crystal	symmetry	method	result
Ba2InSe5Zr	Cmc21, No. 36	r2SCAN+rVV10	states at the Fermi level per eV per atom of its element (Ba 5d) 0.050; states at the Fermi level per eV per atom of its element (In 5s) 0.20; states at the Fermi level per eV per atom of its element (In 5p) 0.048; states at the Fermi level per eV per atom of its element (Zr 4d) 1.10; states at the Fermi level per eV per atom of its element (Se 4p) 0.068
CaInRh4	F-43m, No. 216	r²SCAN	states at the Fermi level per eV per atom of its element (Ca 3d) 0.17; states at the Fermi level per eV per atom of its element (Rh 4d) 0.93; states at the Fermi level per eV per atom of its element (In 5s) 0.12; states at the Fermi level per eV per atom of its element (In 5p) 0.088
Au4SrTe	F-43m, No. 216	r²SCAN	states at the Fermi level per eV per atom of its element (Sr 4d) 0.002; states at the Fermi level per eV per atom of its element (Au 5d) 0.001; states at the Fermi level per eV per atom of its element (Te 5s) 0.001; states at the Fermi level per eV per atom of its element (Te 5p) 0.004
AsLa4Se3	Pm-3m, No. 221	r2SCAN+rVV10	states at the Fermi level per eV per atom of its element (La 5d) 0.69; states at the Fermi level per eV per atom of its element (La 4f) 0.17; states at the Fermi level per eV per atom of its element (As 4s) 0.003; states at the Fermi level per eV per atom of its element (As 4p) 0.099; states at the Fermi level per eV per atom of its element (Se 4p) 0.057
Ag3Mg2Sr	P6/mmm, No. 191	r²SCAN	states at the Fermi level per eV per atom of its element (Sr 4d) 0.71; states at the Fermi level per eV per atom of its element (Ag 4d) 0.033
Cu3F5O	P21, No. 4	r²SCAN	states at the Fermi level per eV per atom of its element (Cu 3d) 0.25; states at the Fermi level per eV per atom of its element (O 2p) 0.19; states at the Fermi level per eV per atom of its element (F 2p) 0.044
In3Pd4Zr	P4/mmm, No. 123	r²SCAN	states at the Fermi level per eV per atom of its element (Zr 4d) 1.07; states at the Fermi level per eV per atom of its element (Pd 4d) 0.25; states at the Fermi level per eV per atom of its element (In 5s) 0.075; states at the Fermi level per eV per atom of its element (In 5p) 0.35
Ta5W	C2/m, No. 12	r²SCAN	states at the Fermi level per eV per atom of its element (Ta 5d) 0.91; states at the Fermi level per eV per atom of its element (W 5d) 0.66